First-principles data

Ba3Sr3Ir3Al2Ga (Cm) | GGA-PBEsol | crystal density: 5.674 g/cc | average nearest-neighbor distance: 2.866 Å | unit-cell edge length a: 7.470 Å | cell parameter along the b axis: 12.95 Å | c lattice constant: 8.688 Å | lattice angle β of the conventional cell: 106.7 degrees
C2N4SrZn (P21/m), Se_N center (site 2 of 3), 1/16 substitution | r²SCAN (remark: doubtful: the cell isn't fully relaxed) | total spin magnetic moment of the cell: 1 μB | largest on-site spin moment: 0.199 μB
Se6TaTe2W3 (P3m1), Cl_Se center (site 6 of 6), 1/18 substitution | MS0 (remark: doubtful) | density of states N(E) averaged over approximately EF ± 0.4 eV: 0.362 states/eV per atom
WCr2BiO8 (Cmmm) | HSE06 | density of states N(E) averaged over approximately EF ± 0.4 eV: 0.096 states/eV per atom | spin polarisation near the Fermi level: 28.81 % | largest on-site spin moment: 2.494 μB
(110) AlAu2Ti surface (Fm-3m), 4.5 Å thick film | r²SCAN | average nearest-neighbor distance: 2.676 Å | separation of the film's two opposite outermost atomic planes: 2.538 Å | smallest interatomic separation: 2.632 Å
(110) Au2Nb3 surface (I4/mmm), 9.5 Å thick film | r²SCAN+SOC | density of states N(E) averaged over approximately EF ± 0.2 eV: 0.703 states/eV per atom
CoMoTi2 (Fm-3m), Sc_Ti center, 1/16 substitution | r²SCAN | unit-cell edge length a: 6.113 Å | average nearest-neighbor distance at the 8-coordinate dopant site: 2.697 Å | relative change in volume per atom: 0.933 %
(010) BaSb2Zn2 surface (Pnma), 4.5 Å thick film | PET-OMAD-S (machine-learned potential) | γ_surf: 0.48 J/m2